Simulation summary

Within r2SCAN molecular dynamics, a recoiling Te atom in Sb2Te3 (tetradymite structure, bonded to 6 Sb, 140-atom cell at 0 K, at r2SCAN+rVV10's lattice, kicked about 3° off the line of one of its bonds, towards that neighbour, 3° from pointing at a bonded neighbour, 132° from the c axis, on a line that passes 0.2 Å from the Sb atom 3.2 Å ahead, one trajectory after a recoil of 9.09 eV) is found to have a number of atoms left out of place (interstitial, shifted or on another element's site) of 1, a number of atoms that took a like atom's site of 0.00 and a final distance of the struck atom from its site of 0.1 Å.